{"formula": "Cl on O's site in amorphous In-Ga-Zn oxide (In:Ga:Zn = 1:2:1)", "xc": "r²SCAN", "remark": "a learned potential made the glass; not checked against measurements; the sites that gave a value needn't be typical", "standard deviation over sites of the Fermi level, counted upwards from the conduction band minimum, at which the ion takes two electrons and parts into a neutral O vacancy and a distant ion (charge +1) [eV]": 0.38}
{"formula": "F on O's site in amorphous In-Ga-Zn oxide (In:Ga:Zn = 4:2:3)", "xc": "r²SCAN", "remark": "a learned potential made the glass; not checked against measurements; some of the neutral vacancies are shallow in r2SCAN, and may ionise in a larger cell", "standard deviation over sites of the Fermi level, counted upwards from the conduction band minimum, at which the ion takes two electrons and parts into a neutral O vacancy and a distant ion (charge +1) [eV]": 0.15}